first transition state in the aqueous cleavage of the Ta-N bond of TaO(OH)2-NHTaO(OH)2 (a cluster model of the oxidised surface of a nitride of Ta) by HF with H3O⁺, 3 further explicit waters, etchant at 1 mol/L, its parts already together, a path on which the metal first binds the new group; at this point: Ta-F forms and H transfer
functional: ωB97M-V/SMD//B3LYP-D4
Ta-N Wiberg bond order (bond to the leaving group): 0.48
intrinsic atomic orbital charge on the central Ta: 2.03 e
intrinsic atomic orbital charge on the leaving N: -0.95 e
Ta-F Wiberg bond order (forming bond): 0.04

the intermediate in the aqueous cleavage of the Ta-N bond of TaO(OH)2-NHTaO(OH)2 (a cluster model of the oxidised surface of a nitride of Ta) by HF, 3 further explicit waters, etchant at 1 mol/L, a path on which the metal first binds the new group; at this point: with the bond whole and a new group other than water on the metal
functional: ωB97M-V/SMD//B3LYP-D4
Ta-N Wiberg bond order (bond to the leaving group): 0.66
intrinsic atomic orbital charge on the central Ta: 1.98 e
intrinsic atomic orbital charge on the leaving N: -1.00 e
Ta-F Wiberg bond order (new bond): 0.60

the second transition state in the aqueous cleavage of the Ta-N bond of TaO(OH)2-NHTaO(OH)2 (a cluster model of the oxidised surface of a nitride of Ta) by F⁻, 3 further explicit waters, etchant at 1 mol/L, a path on which the metal first binds the new group; at this point: Ta-N breaks
functional: ωB97M-V/SMD//B3LYP-D4
Ta-N Wiberg bond order (bond to the leaving group): 0.04
intrinsic atomic orbital charge on the central Ta: 1.94 e
intrinsic atomic orbital charge on the leaving N: -0.93 e